Calculated properties

double perovskite Cs₂AgCrBr₆; r2SCAN+rVV10; largest atomic moment: 2.91 μB; magnetisation: 0.00 T; lead of parallel spins over the best other order: -7 meV per magnetic atom
sodium manganate [No. 227]; PBEsol; width W of the frontier d bands: 0.78 eV; strongest hopping in the frontier d bands: 0.104 eV; spread of the frontier d orbitals' levels: 0.00 eV
Pd₂MnIn [No. 139]; PBE; formation energy: -0.4 eV/atom
BaBi₂O₆ [No. 162]; G0W0 with the Bethe-Salpeter equation (from r2SCAN); energy of the lowest direct exciton by G0W0 and the Bethe-Salpeter equation: 2.79 eV; calculated binding energy of the exciton that the optical gap counts: 0.46 eV
CsPdSn₄ [No. 140]; r2SCAN; density: 5.95 g/cm³; energy above competing phases: 73 meV/atom; cohesive energy: 3.24 eV/atom; states at Fermi level: 0.59 per eV per atom
Mg₂ZnSb₂ [No. 156]; r2SCAN+rVV10; density: 4.86 g/cm³; energy above competing phases: 12 meV/atom; cohesive energy: 2.51 eV/atom
ErPdSn [No. 189]; PBE; shear modulus: 33 GPa; Young's modulus: 89 GPa
BPO4 [C2221]; GW (G0W0@r2SCAN); calculated band gap: 10.7 eV
AgScSe₂ [No. 160]; r2SCAN+D4; formation energy: -1.3 eV/atom
RbSn [No. 134]; HSE06; calculated least direct gap: 0.98 eV
NiWN₂ [No. 194]; r2SCAN; formation energy: -0.3 eV/atom
Cs₃GdS₆ [No. 155]; PBE; volume: 41 Å³/atom
rhombohedral europium oxyfluoride; r2SCAN; formation energy: -3.6 eV/atom
CaBeO2 [I-42d]; r2SCAN; magnetic moment: 0.0 μB/atom
La₃Cu₃Bi₄ [No. 220]; PBE; formation energy: -0.7 eV/atom
LaBSe3 [Pna21]; PBE; volume: 25 Å³/atom
Pd₃Pb₂S₂ [No. 21]; r2SCAN; formation energy: -0.5 eV/atom
LiRuSe2 [Cm]; r2SCAN; largest atomic moment: 0.68 μB; magnetisation: 0.00 T; size of the spin polarisation at Fermi level: 0.0 %
Mn₂CoNi [No. 225]; r2SCAN; density: 7.89 g/cm³; cohesive energy: 4.21 eV/atom; states at Fermi level: 0.421 per eV per atom
RbScCr₂O₈ [No. 164]; r2SCAN; density: 2.93 g/cm³; energy above competing phases: -69 meV/atom; cohesive energy: 5.25 eV/atom
B5CN [C2]; PBE; volume: 7 Å³/atom
Ca2Mg(PO4)2·2H2O [P-1]; r2SCAN+rVV10; formation energy: -2.5 eV/atom
TiFe₅Si₂ [No. 123]; r2SCAN; formation energy: -0.3 eV/atom
Tl₂TiS₃ [No. 11]; r2SCAN; volume: 24 Å³/atom